First-principles data

| crystal | symmetry | case | functional | remark | surface energy γ [J/m2] | observed |
|---|---|---|---|---|---|---|
| ordered NiGe₀.₅Si₀.₅ | Pmn2₁ | (100) face, thickness t = 6.7 Å | GGA-PBE | doubtful: it includes the strain energy of another functional's geometry | 1.79 | - |
| cobalt(II) selenide | P6₃/mmc | (101̄0) face, thickness t = 6.2 Å | GGA-PBEsol | - | 0.60 | - |
| NiSeS | P2₁/c | (001) face, thickness t = 8.6 Å | GGA-PBE | - | 0.25 | - |
| monoclinic HfO2 | P21/c | (010) surface, 5.2 Å film | GGA-PBE | doubtful: it includes the strain energy of another functional's geometry | 2.47 | - |
| NbZrCN | P4/mmm | (110) surface, 4.5 Å film | GGA-PBEsol | - | 1.72 | - |
| titanium | P6/mmm | (0001) face, thickness t = 6.5 Å | MEAM (force field) | - | 1.87 | Ti (phase not stated): mean surface energy 1.7 J/m² (high temperature, printed temperature unit doubtful) |
| WC-type vanadium nitride | - | (112̄0) face, thickness t = 5.5 Å | GGA-PBE | - | 3.16 | - |
| AlGaInSb₃ | Imm2 | (100) face, thickness t = 6.6 Å | PET-MAD-S 1.6+D3(BJ) (machine-learned potential) | - | 0.69 | - |
| Nb₂CN | P6̄m2 | (112̄0) face, thickness t = 4.5 Å | PET-OMAD-S (machine-learned potential) | - | 2.75 | - |
| ordered CoGe₀.₅Si₀.₅ | P2₁ | (001) face, thickness t = 13.5 Å | r²SCAN | - | 2.00 | - |
| Zn₅SSe₃Te | Imm2 | (010) face, thickness t = 8.0 Å | GGA-PBEsol | - | 0.38 | - |
| NbTaTiC₃ | P3m1 | (112̄0) face, thickness t = 7.7 Å | r²SCAN | - | 3.54 | - |